DFT results

α-Sr2CrO4 (I4/mmm)
functional: r²SCAN
density: 5.38 g/cm³
energy above competing phases: -12 meV/atom
cohesive energy: 5.44 eV/atom
states at Fermi level: 0.23 per eV per atom

triclinic arsenic triiodide (P-1)
functional: r2SCAN+D4
density: 4.83 g/cm³
lab value: AsI3 (hexagonal, R-3): density 4.73 g/cm³ (298 K)